Calculations on a 2D slab of Sn₅GeS₆ with PBEsol yield an energy of mixing from GeS and SnS as such sheets of 3.792 meV/atom.